r²SCAN gives a Ga atom (bonded to 4 O; 3.25 Å from the defect) at an O vacancy holding one H (charge -1; as H on metal; the missing O was bonded to 2 In, 1 Ga and 1 Zn; nearest metals In at 1.8 Å, Zn at 1.9 Å, Ga at 2.3 Å, In at 2.6 Å and Zn at 3.0 Å) in am-InGaZnO₄ (remark: not checked against measurements; a learned potential made the glass; it may ionize in a larger cell; metals trap two of the electrons, and in HSE06 such forms are almost never as stable as charge +1; without the cell's charged background, about 0.2 eV higher per unit of positive charge; with the core hole its sign may differ) an initial-state Ga 1s binding-energy shift (relative to its element's mean in the defect-free film) of -0.04 eV and an initial-state Ga 1s binding-energy shift (relative to the same atom without the defect) of 0.03 eV.
r²SCAN predicts that a Ga atom (bonded to 4 O; 2.33 Å from the defect) at interstitial H (charge -1; as a hydroxyl; nearest metals Ga at 2.3 Å, Ga at 2.4 Å, Ga at 2.4 Å, Zn at 2.7 Å and Ga at 3.1 Å) in non-crystalline Ga-Zn oxide of metal composition Ga:Zn = 5:1 (remark: not checked against measurements; a learned potential made the glass; metals trap two of the electrons; includes a lasting rearrangement of the glass; without the cell's charged background, about 0.2 eV higher per unit of positive charge; with the core hole its sign may differ) has an initial-state Ga 1s binding-energy shift (relative to its element's mean in the defect-free film) of 0.26 eV and an initial-state Ga 1s binding-energy shift (relative to the same atom without the defect) of 0.30 eV.
r²SCAN predicts that a Ga atom (bonded to 4 O; 2.45 Å from the defect) at an O vacancy (charge +2; the missing O was bonded to 2 Ga and 2 Zn; nearest metals Ga at 2.2 Å, Zn at 2.4 Å, Ga at 2.4 Å, Zn at 2.7 Å and Zn at 2.8 Å) in amorphous Ga-Zn oxide (Ga:Zn = 2:1) (remark: not checked against measurements; a learned potential made the glass; without the cell's charged background, about 0.2 eV higher per unit of positive charge; with the core hole its sign may differ) has an initial-state Ga 1s binding-energy shift (relative to its element's mean in the defect-free film) of 0.32 eV and an initial-state Ga 1s binding-energy shift (relative to the same atom without the defect) of 0.60 eV.
r²SCAN gives a Ga atom (bonded to 4 O; 2.58 Å from the defect) at an O vacancy holding two H (charge +2; as one H on metal and a hydroxyl; the missing O was bonded to 1 In and 2 Zn; nearest metals Zn at 1.9 Å, Zn at 2.0 Å, In at 2.1 Å, In at 3.3 Å and Ga at 3.4 Å) in a-In–Ga–Zn–O with cation ratio In:Ga:Zn = 3:1:2 (remark: not checked against measurements; a learned potential made the glass; without the cell's charged background, about 0.2 eV higher per unit of positive charge; with the core hole its sign may differ) an initial-state Ga 1s binding-energy shift (relative to its element's mean in the defect-free film) of 0.04 eV and an initial-state Ga 1s binding-energy shift (relative to the same atom without the defect) of 0.19 eV.